Calculated properties

## thermal ALD of NbSi2 on Si-terminated NbSi2(10-12) from NbCp(CO)4, then SiH2Cl2, doses: 10 Pa for 2 s then 100 Pa for 10 s, with 5 s purges
a mean-field microkinetic model on r²SCAN+rVV10//rev-vdW-DF2 (worse than guessing on published processes) results
remark: this model missed its lab check; the model has no sink for the precursor's carbon, so any that stays limits growth; saturation is unsure, as dense layers rebuild the surface; no growth of NbSi2, with solid SiC favoured; that may be false, as this functional puts deposition too far uphill
net Nb growth per cycle at 100 °C: 0.00 atoms/nm²
net Si growth per cycle at 100 °C: 0.00 atoms/nm²
net Nb growth per cycle at 200 °C: 0.00 atoms/nm²
net Si growth per cycle at 200 °C: 0.00 atoms/nm²
net Nb growth per cycle at 300 °C: 0.00 atoms/nm²
net Si growth per cycle at 300 °C: 0.00 atoms/nm²